r2SCAN+rVV10 predicts that cubic TaN(100), bare before modification, with each of 7.8 N per nm² replaced by 3 F (periodic surface cell, 0.77 nm² in area) (remark: a rebuilt layer, which a real surface needn't reach; r2SCAN+rVV10's magnetism here may be an artefact; the slab may be too thin; the starting surface has a lower form) has a mean Bader charge of added F bonded to 2 Ta of -0.72 e and a d_F-Ta (avg.), added F bound to 2 Ta of 2.100 Å.
HSE06 on r2SCAN geometries predicts that a Zn atom (bonded to 4 O; to 5 O without the defect; 3.38 Å from the defect) at interstitial H (charge -1; as H on metal; nearest metals Zn at 1.7 Å, In at 1.9 Å, Ga at 2.9 Å, Zn at 3.4 Å and Zn at 3.5 Å) in amorphous In-Ga-Zn oxide (In:Ga:Zn = 1:1:2) (remark: such values missed their lab check; a learned potential made the glass; usually not the lowest form at this charge) has a nuclear quadrupole coupling constant C_Q of ⁶⁷Zn of -22.9 MHz.
transition-state theory on optB88-vdW//r2SCAN+rVV10 predicts that the reaction Si(nBu)(OH)3 → C4H11O3Si* + H* (by O-H scission, opening one of the surface's Si-O bonds; Si(nBu)(OH)3 = butyltrihydroxysilane) on amorphous SiO2 with 4.1 OH per nm² (1.45 nm² cell, gas at 10 Pa) (remark: r2SCAN+rVV10 missed its lab check on sticking probabilities; one patch of a glass that a learned potential made; the product can fall back, so it assumes a further step that takes 1 s; the slab has a lower form) has a log10 of the net turnover frequency in s⁻¹ at 150 °C, neglecting competing reactions of 1.6, a log10 of the net turnover frequency in s⁻¹ at 250 °C, neglecting competing reactions of 0.3, a log10 of the net turnover frequency in s⁻¹ at 350 °C, neglecting competing reactions of -2.3 and a log10 of the net turnover frequency in s⁻¹ at 450 °C, neglecting competing reactions of -4.2.
r2SCAN with semicore states predicts that a Ga atom (bonded to 4 O at 1.84 to 1.88 Å) in amorphous InGaZnO4 (a-InGaZnO4) (pristine, quenched model 2) (remark: such values missed their lab check; a learned potential made the glass) has a C_Q(⁷¹Ga) of -16.5 MHz.
ωB97M-V//ωB97X-D3(BJ) predicts that the gas-phase dissociative ionization e⁻ + In(allyl)Me2 → InMe2 + allyl⁺ + 2 e⁻ (remark: not checked against measurements) has a thermochemical threshold at 0 K of 10.10 eV.
r2SCAN+rVV10 gives a Cl atom (bonded to Zn of the surface; accepting an H bond from O) of reacted SiCl4 (split into Cl3Si (on O) and Cl (on Zn)) on hydroxylated wurtzite ZnO(0001) (5.6 bridging OH/nm²) (surface coverage 0.92 nm⁻²) (remark: the slab has an unscreened polarization field; other products may be lower) a length of the Cl-Zn bond to the substrate of 2.27 Å, a r(H···A) as hydrogen-bond acceptor from O–H of 2.32 Å and a height h above the top non-H atom of the adsorbate-free slab of 0.9 Å.
rev-vdW-DF2 gives the reaction Hhfac* → hfac* + H* on Cu(111) (Hhfac: hexafluoroacetylacetone (enol), hfac: hexafluoroacetylacetonate) (remark: this method missed its lab check) a barrier height from the adsorbed reactant to the transition state of 0.78 eV and a transition-state energy relative to the gas-phase reactant of 0.31 eV.
r2SCAN+rVV10 gives the etch step (*Si)3CH + H2O(g) → (*Si)3C(OH) + H2(g) (H2O replacing H) on 4H-SiC(000-1) with a single hydrogen atom chemisorbed on each first-layer C atom (simulation box with 0.98 nm² in-plane area) (remark: on the hexagonally stacked one of this polytype's two terraces) a bond length d_C–O in the product for the bond formed in the reaction of 1.48 Å.